First-principles data

Q: What does r2SCAN+rVV10 give for orthorhombic Ca2SnS4 (Cmmm)?
A: The total magnetic moment per atom is 0.00 μ_B/atom.

Q: What does DFT (r2SCAN) give for Pt2Zn (I4/mmm)?
A: The total magnetic moment per atom is 0.00 μ_B/atom.

Q: What does DFT (r2SCAN) give for LiTi3N4 (I4/mmm)?
A: The total magnetic moment per atom is 0.00 μ_B/atom.

Q: What does DFT (r2SCAN) give for B2 PtAl (Pm-3m)?
A: The total magnetic moment per atom is 0.00 μ_B/atom.

Task: estimate the r2SCAN+rVV10 result for LiScSe2 (R-3m).
Answer: total magnetic moment per atom 0.00 μ_B/atom

Q: What does r2SCAN+rVV10 give for rhombohedral RbIF2 (R-3m)?
A: The total magnetic moment per atom is 0.00 μ_B/atom.

Q: What does r2SCAN+rVV10 give for hexagonal CaSiBr (P63/mmc)?
A: The total magnetic moment per atom is 0.00 μ_B/atom.

Q: What does DFT (PBE) give for hexagonal ZrPtP (P-6m2)?
A: The total magnetic moment per atom is 0.00 μ_B/atom.